{"compound": "sodium barium germanide (NaBa3Ge4)", "space_group": "Pmmn, orthorhombic", "method": "r2SCAN", "mass per unit volume [g/cm3]": 4.79, "cohesive energy [eV per atom]": 3.40, "DOS at the Fermi level [per eV per atom]": 0.395}
{"compound": "lead tantalum fluoride (Pb2TaF9)", "space_group": "P2_13, cubic", "method": "r2SCAN+rVV10", "mass per unit volume [g/cm3]": 5.63, "E_hull (compound itself excluded from the hull) [meV per atom]": 89, "cohesive energy [eV per atom]": 4.86}